Calculated properties

- NbCo<sub>3</sub> [No. 166]: r²SCAN d(log moment)/d(log volume) 1.55, B 237 GPa
- Pd3Ga [I4/mcm]: r²SCAN worst-axis ρ<sub>0λ</sub> 14.3 ×10⁻¹⁶ Ω m²
- RbFeUS3 [Cmcm]: r²SCAN average volume per atom 25.4 A^3/atom
- CsTlHg<sub>2</sub>F<sub>8</sub> [No. 10]: r²SCAN m<sub>e</sub>* (9° from a*) 0.61 m₀, m<sub>e</sub>* along b 0.83 m₀, electron effective mass m<sub>e</sub>* at 9° from c 1.1 m₀
- PuSeBr [Pmmn]: r2SCAN+rVV10 magnitude of the Pu spin magnetic moment with spin-orbit coupling 4.63 Bohr magnetons
- MgAg<sub>2</sub>Zn<sub>3</sub> [No. 69]: r²SCAN width of the energy range where the principal components of Re ε differ in sign 0.00 eV, average interband dielectric loss factor ε″ over the 800–2500 nm band 34
- Fe<sub>2</sub>GeO<sub>5</sub> [No. 2]: r2SCAN+U mean Bader basin volume V<sub>Bader</sub> of Fe 7.6 Å^3, mean Bader basin volume V<sub>Bader</sub> of Ge 7.8 Å^3, mean Bader basin volume V<sub>Bader</sub> of O 13.1 Å^3
- Ba<sub>2</sub>Ag<sub>5</sub>Ga<sub>4</sub> [No. 12]: r²SCAN formation enthalpy -0.21 eV per atom
- MnCu2Zn6 [C2/m]: r²SCAN total magnetic moment per atom 0.00 Bohr magnetons per atom
- SrNi<sub>4</sub>Sb<sub>12</sub> [No. 204]: r²SCAN color coordinate L* 80, CIELAB red-green coordinate a* 0.00, CIE b* 1, metric chroma C*<sub>ab</sub> 1
- Ni5Ga2Ge [I4/mmm]: r²SCAN ħω_p 3.91 eV, root-mean-square Fermi velocity 4.04 ×10⁵ m/s, bulk resistivity × electron mean free path 13.9 ×10⁻¹⁶ Ω m², minimum plasma frequency 3.83 eV, highest plasma frequency ω<sub>p</sub> in any direction 4.09 eV, ρ × λ (best axis) 13.8 ×10⁻¹⁶ Ω m²
- CeYH<sub>2</sub>Cl<sub>4</sub> [No. 187]: r2SCAN+rVV10 DOS effective mass m<sub>d</sub>* of the conduction band 26 m₀, effective conduction band density of states (300 K) 3.4e+21 cm^-3, splitting between the lowest CB and the next like-spin CB 0.00 eV, hole DOS effective mass 22 m₀, N<sub>v</sub> at 300 K 2.5e+21 cm^-3, energy separation to the next valence band of the same spin 0.00 eV
- PdSe2 [C2/m]: r²SCAN reflectance at 450 nm 50 %, reflectance at 550 nm 56 %, reflectance at 633 nm 54 %, reflectance at 650 nm 54 %
- BaSrTaN<sub>3</sub> [No. 15]: r²SCAN mean net atomic charge of Ba from Bader analysis 1.42 e, mean net atomic charge of Sr from Bader analysis 1.44 e, mean net atomic charge of Ta from Bader analysis 2.45 e, mean net atomic charge of N from Bader analysis -1.77 e
- CoGa<sub>2</sub>O<sub>4</sub> [No. 91]: r2SCAN+U mean net atomic charge of Co from Bader analysis 1.39 e, mean net atomic charge of Ga from Bader analysis 1.97 e, mean net atomic charge of O from Bader analysis -1.33 e
- Rh<sub>4</sub>IrZn<sub>5</sub> [No. 123]: r²SCAN Rh 4d electron count per atom (filled states) 8.7, centroid of the occupied Rh 4d PDOS (E<sub>F</sub> = 0) -1.91 eV, Ir 5d electron count per atom (filled states) 8.4, centroid of the occupied Ir 5d PDOS (E<sub>F</sub> = 0) -2.24 eV, Zn 3d electron count per atom (filled states) 10, centroid of the occupied Zn 3d PDOS (E<sub>F</sub> = 0) -6.70 eV